A freestanding 1.17-nm-thick (001)-oriented thin film of MoSi<sub>2</sub> [I4/mmm, #139] (9 atomic layers, both faces Si-terminated and cut 1.29 Å above the next Mo layer, with 9.7 H atoms/nm² adsorbed in an ordered layer on the top face, 300 K, current along [110]) was studied in r2SCAN (remark: not checked against measurements), where its ballistic conductance per unit width for a Fermi level shift of -0.2 eV equals 5.38 G₀/nm, its ballistic conductance per unit width for a Fermi level shift of -0.1 eV equals 5.46 G₀/nm, its ballistic conductance per unit width for a Fermi level shift of +0.1 eV equals 5.33 G₀/nm and its ballistic conductance per unit width for a Fermi level shift of +0.2 eV equals 5.10 G₀/nm.
A free-standing 1.1 nm thick (100) film of CoSi [P213] (20 atomic layers, both faces Co/Si-terminated and cut 0.87 Å above the next Co/Si layer, with 5.2 F atoms/nm² adsorbed in an ordered layer on the top face, 300 K, current along the less conductive in-plane <100> axis) was studied in PBEsol + non-self-consistent spin-orbit coupling on rescaled r2SCAN geometries (remark: not checked against measurements; functionals differ widely on its moments), where its ballistic conductance per unit width for a Fermi level shift of -0.2 eV equals 3.60 G₀/nm, its ballistic conductance per unit width for a Fermi level shift of -0.1 eV equals 3.41 G₀/nm, its ballistic conductance per unit width for a Fermi level shift of +0.1 eV equals 3.75 G₀/nm and its ballistic conductance per unit width for a Fermi level shift of +0.2 eV equals 2.99 G₀/nm.
A freestanding 0.71-nm-thick (100)-oriented thin film of CoSi<sub>2</sub> [Fm-3m, #225] (5 atomic layers, both faces Si-terminated, with 7.1 H atoms/nm² adsorbed in an ordered layer on the top face, 300 K, current along [001]) was studied in RPBE on rescaled r2SCAN geometries (remark: not checked against measurements), where its ballistic conductance per unit width for a Fermi level shift of -0.2 eV equals 6.78 G₀/nm, its ballistic conductance per unit width for a Fermi level shift of -0.1 eV equals 6.60 G₀/nm, its ballistic conductance per unit width for a Fermi level shift of +0.1 eV equals 7.08 G₀/nm and its ballistic conductance per unit width for a Fermi level shift of +0.2 eV equals 7.58 G₀/nm.
A freestanding 1.02-nm-thick (100)-oriented thin film of Al<sub>3</sub>Sc [Pm-3m, #221] (5 atomic layers, both faces Al-terminated, with 6 O atoms/nm² adsorbed in an ordered layer on the top face, 300 K, current along [011]) was studied in r2SCAN (remark: not checked against measurements), where its ballistic conductance per unit width for a Fermi level shift of -0.2 eV equals 4.32 G₀/nm, its ballistic conductance per unit width for a Fermi level shift of -0.1 eV equals 5.00 G₀/nm, its ballistic conductance per unit width for a Fermi level shift of +0.1 eV equals 6.05 G₀/nm and its ballistic conductance per unit width for a Fermi level shift of +0.2 eV equals 6.03 G₀/nm.